Computed values

Si(111) with a monolayer of H in on-top sites (one per top-layer Si), one impact of a neutral 25 eV Ar atom, incident at 0° to the surface normal, trajectory 1.72 Å from H (height 1.5 Å above the top) and 1.72 Å from a top-level Si, 0 K slab | r2SCAN+rVV10 on r2SCAN geometries (remark: not checked against measurements; a longer run might end differently; one trajectory, not a mean) | lasting energy change of the relaxed slab holding the Ar and whatever left it, at rest, relative to the untouched slab and the free projectile 6.79 eV
α-cristobalite SiO2(101) with 4.9 F per nm², one impact of a neutral 25 eV Ar atom, incident along the normal, aimed at a point 0.1 Å from the highest Si atom, on a line that passes 0.72 Å from F 1.3 Å above the top and 0.10 Å from Si 0.1 Å below the top, slab at 0 K | PBEsol on r2SCAN geometries (remark: not checked against measurements; one trajectory, not a mean) | lasting change in total energy on going from the undisturbed target and free incident particle to the relaxed target plus any departed particles at rest 3.67 eV